Simulation summary

crystal	system	functional	remark	result
hydroxylated (101) face of α-cristobalite (SiO2) bearing 4.9 Q³ silanols per nm²	etch step (*NH)(*O)2SiF + H2O(g) → (*NH)(*O)SiF(OH) + *OH (H2O breaking the Si-O back bond; NH in place of one of the site's O neighbours), 1.63 nm² cell	transition-state theory on HSE06-D3(BJ)//r²SCAN+rVV10 with a CCSD(T) cluster correction	r2SCAN+rVV10 missed its lab check on barriers; a higher saddle may lie on the way	log10(r/s⁻¹) for barrier crossing per vacant site from the gas at 1 Torr and 25 °C -21.1; log10(r/s⁻¹) for barrier crossing per vacant site from the gas at 1 Torr and 250 °C -11.3; log10(r/s⁻¹) for barrier crossing per vacant site from the gas at 1 Torr and 600 °C -6.0; log10(k/s⁻¹) for barrier crossing from the adsorbed state at 25 °C -20.5; log10(k/s⁻¹) for barrier crossing from the adsorbed state at 250 °C -6.7; log10(k/s⁻¹) for barrier crossing from the adsorbed state at 600 °C 0.6
biaxially strained Cl-covered Si(001)-(2×1), ε = −1.5%	reaction SiH4(g) + Cl* → H* + SiH3Cl(g) (exchange with a surface group; the two bonds swap partners) at a surface Si atom, 2.29 nm² cell	transition-state theory on HSE06-D3(BJ)//r²SCAN+rVV10	not checked against measurements	log10(rate/s⁻¹) per free site from the gas at 1 Torr, 400 °C -8.1; log10(rate/s⁻¹) per free site from the gas at 1 Torr, 600 °C -5.5; log10(rate/s⁻¹) per free site from the gas at 1 Torr, 800 °C -3.9; log10(rate/s⁻¹) per free site from the gas at 1 Torr, 1000 °C -2.7